Simulation summary

| Crystal | Symmetry | Theory | Phonon-limited resistivity along the most conductive direction at room temperature [uOhm cm] | ρ_max/ρ_min over crystal directions | Phonon contribution to the electrical resistivity at 77 K (Ziman formula) [uOhm cm] | Phonon-limited TCR at room temperature [% per K] | τ_Drude(300 K) [fs] | Unscreened plasma energy ħω_p calculated with the PBEsol functional [eV] |
|---|---|---|---|---|---|---|---|---|
| Mg1 Rh2 Zr1 | Fm-3m, #225 | PBEsol | 10.14 | 1.00 | 1.59 | 0.363 | 36.3 | 3.65 |